DFT results

GW (G₀W₀@PBE) run on HfSSe in P3m1, #156 finished: computed band gap = 1.29 eV
SevenNet-l3i5 (machine-learned potential) run on AgCuHgI₄ (silver copper mercury iodide) in P222, #16, +1.6% (100) biaxial strain (remark: without LO-TO splitting) finished: highest zone-center phonon frequency = 134 cm⁻¹
LDA (VWN) run on Sc₂Ge₂O₅ in P3̄m1, #164 finished: mean electron effective mass = 0.63 electron masses
DFT (PBE) run on SnGeSi₂O₈ in Cmmm, #65 finished: hole mass (harmonic mean over directions) = 1.388 m_e, shear modulus (Hill average) = 136.8 GPa, Young's modulus (Hill average) = 341.8 GPa
DFT (PBEsol) run on ordered GaAs₀.₅Sb₀.₅ in P3m1, #156 finished: volume = 25.6 Å³ per atom
r2SCAN meta-GGA run on WSeTe, sheet, +6% uniaxial strain along the shortest lattice vector finished: computed band gap = 0.00 eV
DFT (PBE) run on SiO2 in C2, +1% biaxial strain in the (001) plane finished: longest distance from O to its first shell of neighbours = 1.654 Å, strain normal to the (001) plane = -0.760 %
WC run on Pb₂SnTiO₆ (lead tin titanium oxide) in R3m, #160 finished: hole mass (harmonic mean over directions) = 0.673 m_e
PBEsol+U run on rocksalt vanadium(II) oxide, +3% (110) biaxial strain finished: net magnetic moment = 0.00 μB per atom
r2SCAN+rVV10 run on Nb₂Cr₂CN in P4mm, #99, under uniaxial strain of +3% in the [100] direction finished: density of states within about 0.2 eV of the Fermi level = 0.439 states/eV per atom
DFT (PBE) run on TaWMo intermetallic in Fmm2, #42, under uniaxial strain of -3% in the [100] direction finished: density of states within about 0.2 eV of the Fermi level = 0.482 states/eV per atom, mean Fermi velocity = 7.645 10⁵ m/s, energy relative to the unstrained cell = 16.95 meV/atom, uniaxial stress, positive in tension = -10.58 GPa
DFT (PBEsol) run on InGa₂Al₃P₆ (indium gallium aluminum phosphide) in Pm, #6, +1% (010) biaxial strain (remark: doubtful) finished: mean electron effective mass = 0.39 electron masses